Calculated properties

DFT-r2SCAN gives Al2CuIr (space group Cmme) a d_max from Al to its first coordination shell of 3.105 Å.
DFT-r2SCAN gives Al2CuAu6 (space group C2/m) a d_max from Al to its first coordination shell of 3.204 Å.
DFT-r2SCAN gives Ir2Rh4Al3Ga3 (space group Pmmm) (+0.8% uniaxial strain along [100]) a d_max from Al to its first coordination shell of 2.602 Å and a mean lateral strain ε_lat of -0.293 %.
HSE06+D3 gives In2AlSe3 (space group P1) (+3.6% uniaxial deformation along [010]) a d_max from Al to its first coordination shell of 2.694 Å and a mean lateral strain ε_lat of -0.876 %.
DFT-r2SCAN gives Pt2Al (space group Pmma) (-2% biaxial strain in the (100) plane) a d_max from Al to its first coordination shell of 3.019 Å and a strain perpendicular to the (100) plane of 2.048 %.
DFT-r2SCAN gives SnAl2ZnN4 (space group Pm) ((001) biaxial strain, ε = +2%) a d_max from Al to its first coordination shell of 2.012 Å and a strain perpendicular to the (001) plane of -1.367 %.
DFT-r2SCAN predicts that Cr3Al2B2 (space group Cmmm) (+2% biaxial strain in the (001) plane) (remark: not the ground state) has a d_max from Al to its first coordination shell of 2.290 Å and a strain perpendicular to the (001) plane of -1.036 %.
DFT-r2SCAN gives Al12WTa3 (space group Immm) a d_max from Al to its first coordination shell of 2.861 Å.
DFT-r2SCAN gives Hf7AlC2N2 (space group Pmm2) (+1.5% biaxial strain in the (001) plane) a d_max from Al to its first coordination shell of 2.074 Å and a strain perpendicular to the (001) plane of -0.947 %.
DFT-r2SCAN predicts that TaMoAuAl5 (space group Pmm2) has a d_max from Al to its first coordination shell of 3.019 Å.
DFT-HSE06 gives AlGaIn2N4 (space group Imm2) ((001) biaxial strain, ε = +2%) a d_max from Al to its first coordination shell of 1.954 Å and a strain perpendicular to the (001) plane of -2.531 %.
DFT-r2SCAN predicts that Ga3AlP2As2 (space group Cm) (under 2 GPa pressure) has a d_max from Al to its first coordination shell of 2.433 Å and a volumetric strain of -2.313 %.
DFT-HSE06 gives Al2InScN4 (space group Cmmm) (under 6 GPa pressure) a d_max from Al to its first coordination shell of 2.161 Å and a volumetric strain of -2.437 %.
DFT-PBEsol predicts that Al2MnGe (space group Cmcm) ((010) biaxial strain, ε = -1.5%) has a d_max from Al to its first coordination shell of 3.079 Å and a strain perpendicular to the (010) plane of 1.723 %.
DFT-r2SCAN gives Al4GaAsSb4 (space group Imm2) (under 3 GPa pressure) a d_max from Al to its first coordination shell of 2.638 Å and a volumetric strain of -4.565 %.
DFT-r2SCAN gives Al3Ni2CoZr2Hf (space group Amm2) ((001) biaxial strain, ε = +2%) a d_max from Al to its first coordination shell of 3.047 Å and a strain perpendicular to the (001) plane of -1.864 %.
r2SCAN+rVV10 predicts that AlBN2 (space group Pmm2) (under 2 GPa pressure) has a d_max from Al to its first coordination shell of 1.807 Å and a volumetric strain of -4.561 %.
DFT-r2SCAN predicts that AlFeSi2 (space group Cmcm) has a d_max from Al to its first coordination shell of 2.859 Å.
DFT-HSE06 predicts that Al2SSe2 (space group Cc) (+0.5% uniaxial strain along [001]) has a d_max from Al to its first coordination shell of 2.440 Å and a mean lateral strain ε_lat of -0.108 %.
DFT-PBEsol predicts that In3AlRh2Cu2Fe4Hf4 (space group Fmm2) has a d_max from Al to its first coordination shell of 2.634 Å.
DFT-r2SCAN gives Ba3Al2In4 (space group C2/m) (at 3 GPa) a d_max from Al to its first coordination shell of 3.051 Å and a volumetric strain of -7.161 %.
DFT-PBEsol gives Ti2CrCoPt2Al2 (space group Pmmm) (+1.5% uniaxial strain along [100]) a d_max from Al to its first coordination shell of 3.073 Å and a mean lateral strain ε_lat of -0.508 %.
DFT-r2SCAN gives Mo3Al2C (space group P4132) (-0.8% uniaxial strain along [111]) (remark: doubtful: a reported test of magnetic order or of stability may not show what is said of it) a d_max from Al to its first coordination shell of 2.971 Å.
DFT-r2SCAN predicts that AlPt2Ca2 (space group Immm) (-1.5% uniaxial deformation along [001]) has a d_max from Al to its first coordination shell of 2.527 Å and a mean lateral strain ε_lat of 0.325 %.
DFT-r2SCAN predicts that Al5Zn2Ti (space group C2/m) ((010) biaxial strain, ε = +1%) has a d_max from Al to its first coordination shell of 3.117 Å and a strain perpendicular to the (010) plane of -0.557 %.
DFT-r2SCAN predicts that Al6CuCoPt4 (space group I4/mmm) ((001) biaxial strain, ε = +1%) (remark: doubtful) has a d_max from Al to its first coordination shell of 3.078 Å.
DFT-PBEsol gives Al3Co4Ge (space group Pmmm) (-2% uniaxial deformation along [001]) a d_max from Al to its first coordination shell of 2.951 Å and a mean lateral strain ε_lat of 0.899 %.
DFT-PBEsol predicts that AlNiPt2Co2 (space group C2/m) (+1.5% uniaxial deformation along [001]) has a d_max from Al to its first coordination shell of 2.647 Å and a mean lateral strain ε_lat of -0.432 %.
DFT-PBEsol predicts that Al6Ag6WMoTi2 (space group Fmmm) (+2.4% uniaxial deformation along [010]) has a d_max from Al to its first coordination shell of 2.924 Å and a mean lateral strain ε_lat of -0.826 %.